Task: estimate the HSE06+SOC result for p-type carriers in trigonal Ca3SeS2 in No. 164.
Answer: (PF/τ)_max (300 K) 4.2 ×10¹⁰ W/(m K² s), (PF/τ)_max (600 K) 13 ×10¹⁰ W/(m K² s) and (PF/τ)_max (900 K) 23 ×10¹⁰ W/(m K² s)

Q: What does r2SCAN give for half-Heusler YNiBi?
A: The Ni rms displacement ⟨u²⟩^(1/2) per Cartesian component at 0 K is 4.5 pm, the Ni rms displacement ⟨u²⟩^(1/2) per Cartesian component at 300 K is 8.6 pm, the Y rms displacement ⟨u²⟩^(1/2) per Cartesian component at 0 K is 3.7 pm, the Y rms displacement ⟨u²⟩^(1/2) per Cartesian component at 300 K is 7.6 pm, the Bi rms displacement ⟨u²⟩^(1/2) per Cartesian component at 0 K is 3.0 pm and the Bi rms displacement ⟨u²⟩^(1/2) per Cartesian component at 300 K is 7.2 pm.

Task: estimate the r2SCAN result for monoclinic bismuth scandate in No. 14.
Answer: Bi phonon band center 104 cm^-1, Sc phonon band center 275 cm^-1 and O phonon band center 385 cm^-1

Task: estimate the r2SCAN+SOC result for CB electrons in orthorhombic cadmium chromate in No. 63.
Answer: S (300 K, doping 1e+18 cm⁻³) -654 μV K⁻¹, S (300 K, doping 1e+19 cm⁻³) -456 μV K⁻¹, S (300 K, doping 1e+20 cm⁻³) -263 μV K⁻¹ and S (300 K, doping 1e+21 cm⁻³) -110 μV K⁻¹

Task: estimate the HSE06+SOC result for p-type carriers in triclinic BaSrYNbO6 in No. 2.
Answer: S (300 K, doping 1e+18 cm⁻³) 779 μV K⁻¹, S (300 K, doping 1e+19 cm⁻³) 580 μV K⁻¹, S (300 K, doping 1e+20 cm⁻³) 383 μV K⁻¹ and S (300 K, doping 1e+21 cm⁻³) 194 μV K⁻¹

Q: What does r2SCAN+rVV10 give for cubic MgHg3S4 in No. 215 (remark: without LO-TO splitting)?
A: The highest phonon wavenumber at q = 0 (without LO–TO splitting) is 338 cm^-1.

Q: What does r2SCAN give for rhombohedral Ag3TiF7 in No. 160?
A: The rms vibrational amplitude of silver in the c direction at 298 K is 0.110 Å, the rms displacement of Ag perpendicular to c at 298 K is 0.127 Å, the rms vibrational amplitude of titanium in the c direction at 298 K is 0.089 Å, the rms displacement of Ti perpendicular to c at 298 K is 0.096 Å, the rms vibrational amplitude of fluorine in the c direction at 298 K is 0.123 Å and the rms displacement of F perpendicular to c at 298 K is 0.139 Å.

Task: estimate the r2SCAN and HSE06 result for triclinic PdGaF6 in No. 2.
Answer: highest longitudinal-optic (LO) polar mode frequency 652 cm^-1